Calculated properties

| Formula | Case | Theory | Remark | Highest harmonic frequency from a partial Hessian of the defect atoms only [cm^-1] | Bader charge of that F [e] |
|---|---|---|---|---|---|
| fluorine-on-oxygen substitutional defect in InGaZnO4 (amorphous, 270 K/ps cooling) | charge +1, as a fluoride ion, with F bonded to Zn at 1.95 Å, Zn at 2.15 Å, In at 2.18 Å, In at 2.44 Å | r²SCAN | a learned potential made the glass | 435 | -0.79 |